## bare, unpassivated (001) surface of the C54 polymorph of TiSi2, surface Si atom (bonded to 2 Si and 3 Ti, and to C of the adsorbate; 0.1 Å below the adsorbate-free surface's top heavy atom; one of 2 alike) beside intact adsorbed CF2, surface concentration Γ = 0.64 nm⁻²
RPBE ΔSCF on r²SCAN+rVV10 geometries results
remark: its lab check passed, but had no case like this; the thin slab distorts; the surface is metastable, as it has a lower form; at best metastable, as a reacted form is lower
Si 2p3/2 binding energy (referenced to the Fermi level, calibrated to one measured line): 99.33 eV
ΔEB(Si 2p3/2) relative to the substrate line: 0.26 eV